{"compound": "La2CuTi2O8", "space_group": "Cmmm", "method": "HSE06 hybrid DFT", "ΔHf [eV/atom]": -2.9}
{"compound": "Sr3Mo2Al3", "space_group": "Amm2", "method": "r2SCAN meta-GGA", "ΔHf [eV/atom]": -0.1}
{"compound": "trigonal CaNdNi6", "space_group": "#156", "method": "r2SCAN meta-GGA", "ΔHf [eV/atom]": -0.2}
{"compound": "monoclinic SnSiSe3", "space_group": "#11", "method": "rev-vdW-DF2", "ΔHf [eV/atom]": -0.4}
{"compound": "monoclinic ScAl4Bi4", "space_group": "#6", "method": "r2SCAN+rVV10", "ΔHf [eV/atom]": -0.2}
{"compound": "orthorhombic Ni2NbSi", "space_group": "#31", "system": "NM calculation", "method": "r2SCAN meta-GGA", "ΔHf [eV/atom]": -0.5}
{"compound": "tetragonal Sr3WTe5", "space_group": "#140", "method": "r2SCAN meta-GGA", "ΔHf [eV/atom]": -1.0}
{"compound": "tetragonal HfInGa2", "space_group": "#123", "method": "r2SCAN meta-GGA", "ΔHf [eV/atom]": -0.3}